Simulation summary

We ran r2SCAN on Cu at the Σ13 (431)[-111] symmetric tilt grain boundary in bcc Mo (most stable interstitial site, one solute atom per 1.01 nm²) (remark: this method missed its lab check) and found that its segregation energy from a substitutional site in bulk Mo (negative if bound) is 0.14 eV.

When Mn at the Mo(110)/β-Si$_3$N$_4$(0001) coincidence interface (A = 1.05 nm² per solute, coincidence lattice of 15:2 surface meshes, azimuthal rotation 19.5°, Si$_3$N$_4$ strained by 3.6% and 1.5%) is calculated with PBEsol (remark: not checked against measurements; an idealized interface, with no sites tried inside the Si3N4), the segregation energy from a substitutional site in bulk Mo (negative if bound) (most stable site) is -0.68 eV.